GaAl2BN4 [Fmm2], neutral B-on-Ga antisite, 32-atom cell, from the pure elements by GGA-PBEsol (remark: doubtful: it includes the strain energy of another functional's geometry) -> formation enthalpy -0.54 eV
GeSiO$_4$ [P2$_1$], (001)-oriented surface, 21.4 Å slab by PBE0@PBE -> electron affinity χ 4.67 eV
Si$_3$CGe$_2$ [Imm2], (100)-oriented surface, 3.6 Å slab by GGA-PBE -> computed bandgap 0.80 eV
Bi2BrI5 [Cm] by PBE+D3(BJ) -> electron band mass 0.39 m0
Cd$_2$SeS [P$\bar{4}$m2] by GGA-PBEsol -> unit cell dimension a 4.219 Å, lattice parameter c 17.84 Å
Ni$_3$CoSi$_8$ [Pmmm], neutral C at an interstitial site, 24 atoms per supercell by GGA-PBEsol -> maximum displacement of a host atom from its unrelaxed position 0.554 Å
antifluorite dipotassium hexabromoosmate, Se at the Br position, site fraction 1/24 by r2SCAN meta-GGA (remark: doubtful: the result may have an error that comes from the set-up or the analysis) -> density of states N(E) averaged over approximately E$_F$ ± 0.4 eV 0.354 states/eV per atom
SnPb$_4$S$_2$Te$_3$ [R$\bar{3}$m], (11$\bar{2}$0)-oriented surface, 4.4 Å slab by MACE-MPA-0 (machine-learned potential) -> surface energy σ 0.11 J/m^2